DFT results

Task: estimate the DFT (PBEsol) result for CaHOBr in P63mc (on the lattice of SrHOBr).
Answer: static k value 10